Calculated properties

- InGaZnO4 (No. 10), Li_Zn–Hf_In pair, Ga and Zn ordered in rows, charge +1, spin 1/2, on the In site with 6 O at a mean 2.19 Å, about C1 symmetry, nucleus: In with 6 O at 2.16 to 2.23 Å, 4.63 Å from the atom with the most spin: PBEsol on HSE06 geometries C_Q(¹¹⁵In) 191 MHz, atomic spin population (Voronoi partitioning) 0.000 electrons
- cubic In2O3, Mo_In–Ga_In pair, charge +2, spin 1/2, on the In site with 6 O at a mean 2.19 Å and the In site with 6 O at a mean 2.19 Å, about C1 symmetry, nucleus: In with 6 O at 2.14 to 2.34 Å, 3.39 Å from the atom with the most spin: r2SCAN on HSE06 geometries C_Q(¹¹⁵In) 177 MHz, atomic spin population (Voronoi partitioning) 0.003 electrons
- monoclinic HfO2, N_O–In_Hf pair, charge -1, spin 1/2, on the O site with 3 Hf at a mean 2.08 Å, about C1 symmetry, nucleus: In with 1 N at 2.11 Å and 5 O at 2.11 to 2.26 Å, part of the defect, 2.11 Å from the atom with the most spin: DD-PBE0 on HSE06 geometries (remark: this charge is never the stable one) C_Q(¹¹⁵In) -183 MHz, atomic spin population (Voronoi partitioning) -0.001 electrons